First-principles data

[r²SCAN+D4] Y4C3Br4 (P-1): calculated band gap = 0.00 eV
[r²SCAN+U] orthorhombic V2CaO5 (#59): largest atomic moment = 0.71 μB, magnetisation = 0.00 T, lead of parallel spins over the best other order = -15 meV per magnetic atom
[r²SCAN] orthorhombic AcYO3 (#62): net magnetic moment = 0.00 μB per atom
[HSE06] trigonal GaAsHI (#156): calculated band gap = 1.07 eV
[r²SCAN] monoclinic CdCu2SiTe2S2 (#5): bulk modulus = 65 GPa
[r²SCAN] tetragonal Al5Ga4Ni (#123), (110) slab, spin-unpolarized: work function = 4.42 eV
[r²SCAN] tetragonal SnPtO4 (#109): shear modulus = 86.2 GPa, Young's modulus = 230 GPa
[r²SCAN] monoclinic OsMo4Ta3Hf4 (#12): bulk modulus = 202 GPa
[r²SCAN] trigonal RuNi2Zr2GdSb3 (#156): formation energy = -0.87 eV per atom
[PBEsol] tetragonal SnPdTi (#115), (111) slab (remark: may be polar): surface energy = 1.74 J/m²
[r²SCAN+rVV10] trigonal Ni2Cu7Te12 (#162): density = 7.12 g/cm³, energy above competing phases = 31 meV/atom, cohesive energy = 3.36 eV/atom, states at Fermi level = 0.58 per eV per atom
[PBEsol] orthorhombic Re2TaB (#63): shear modulus = 186 GPa, Young's modulus = 472 GPa